Computed values

Q: What does PBE+D3(BJ) give for a 2D form of rhombohedral SnPbI6 (R3, #146) (2-layer)?
A: The cleavage energy Ecl is 0.23 J/m².

Task: estimate the PBE+D3(BJ) result for a 2D form of monoclinic ZrHf2S6 (C2/m, #12) (1 layer thick).
Answer: cleavage energy Ecl 0.39 J/m²

Q: What does PBE+D3(BJ) give for a sheet of MoAsBr (R3m) (2 layers)?
A: The cleavage energy Ecl is 0.91 J/m².

Task: estimate the MACE-MPA-0+D3(BJ) (machine-learned potential) result for a 2D form of 10H-lead iodide (3-layer).
Answer: cleavage energy Ecl 0.19 J/m²

Task: estimate the PBE+D3(BJ) result for a sheet of SnGeSb4Se8 (Cm) (1 layer).
Answer: cleavage energy Ecl 0.44 J/m²

Q: What does PBE+D3(BJ) give for a 2D form of monoclinic PtSnS2Se2 (P2/m, #10) (2-layer)?
A: The cleavage energy Ecl is 0.44 J/m².

Q: What does PET-OMat-S+D3(BJ) (machine-learned potential) give for a sheet of InTe (P63/mmc) (3 layers)?
A: The cleavage energy Ecl is 0.31 J/m².

Task: estimate the PET-OMat-S+D3(BJ) (machine-learned potential) result for a 2D form of alpha-vanadium pentoxide (2-layer).
Answer: cleavage energy Ecl 0.45 J/m²

Q: What does PET-OMat-S+D3(BJ) (machine-learned potential) give for a sheet of BiSbSe3 (R3m) (1 layer)?
A: The cleavage energy Ecl is 0.37 J/m².

Task: estimate the MACE-MPA-0+D3(BJ) (machine-learned potential) result for a 2D form of rhombohedral tungsten disulfide (3-layer).
Answer: cleavage energy Ecl 0.49 J/m²

Task: estimate the rev-vdW-DF2 result for a 2D form of rhombohedral TiPbTe3 (R3m, #160) (1 layer thick).
Answer: cleavage energy Ecl 0.36 J/m²

Task: estimate the PBE+D3(BJ) result for a 2D form of monoclinic Nb2PdO3S3 (Cm, #8) (2-layer).
Answer: cleavage energy Ecl 0.45 J/m²